First-principles data

## Mo(110) (clean surface), reaction C4H10O3P* + H2O → BuPO3H2 + OH* at a full inhibitor layer of butylphosphonic acid (bound by BuPO3H2 → PC4H10O3* + ½ H2; 5.9 per nm²), 1.54 nm² cell
rev-vdW-DF2//r²SCAN+rVV10 results
remark: r2SCAN+rVV10 missed its lab check on layers' densities and losses; a higher saddle may lie on the way
transition-state energy relative to the separated reactants: 0.67 eV

## hydrogenated amorphous silicon carbon nitride (SiCN:H) with 39 at.% H (model composition Si36N22C28H54), reaction Si-N + H2O → Si-OH + H-N of one molecule with one Si-N bond, at one 1.72 Å bond picked as typical, with the attacked Si bonded to 3 N and 1 C, and the leaving N to 1 H and 2 Si at angles of 118° and 128° to the bond
rev-vdW-DF2 on r²SCAN+rVV10 geometries results
remark: barely checked against measurements; the glass is a bond-switching model; other bonds change too; probably about 0.2 eV too low, to judge by coupled cluster on molecules; leaves out any barrier to the bond's final parting
E_TS (vs. free gas + empty glass): 1.67 eV
E_a (from the molecule's lowest state next to the bond): 1.90 eV